Computed values

| compound | space group | theory | remark | hole mass (harmonic mean over directions) [m_e] |
|---|---|---|---|---|
| Pb4Ta2O9 | No. 176 | SG4 | doubtful | 1.586 |
| Ba2LuAsO6 | No. 225 | TASK | doubtful | 1.322 |
| CaLuLiS3 | No. 12 | r2SCAN+rVV10 | - | 0.626 |
| Cs2TaOI4Br | No. 107 | r2SCAN+D3(BJ)-ATM | doubtful | 0.761 |
| K3RbPd2O4 | No. 8 | r2SCAN+D3(BJ) | doubtful | 2.035 |
| MgZnSn2As4 | No. 82 | HSE12s+SOC | - | 0.151 |
| CsKPdICl3 | Pm | DFT (r2SCAN) | doubtful | 1.964 |
| TiAuIn | F-43m | TASK | - | 0.513 |